Pd4Co3NiGe4 (I-42m) by MS-PBEl (remark: doubtful: it includes the strain energy of another functional's geometry) -> formation energy referenced to the P4/nmm phases of PdNiGe and PdCoGe 6.438 meV/atom